Simulation summary

At the r2SCAN+rVV10 level, r-TiO2 (rutile phase) ((100) layer biaxially strained by +1%, C2/m space group) (remark: not checked against measurements; its symmetry isn't settled) shows a strain-induced energy change ΔE from the zero-stress state of 6.7 meV per formula unit and a mean in-plane stress (positive for tension) of 3.4 GPa.